formula	symmetry	system	method	total magnetic moment per cell [Bohr magnetons]	largest atomic spin magnetic moment [Bohr magnetons]
CaF2	Fm-3m	Pd substituting for Ca, 1 in 8	r2SCAN	2	1.547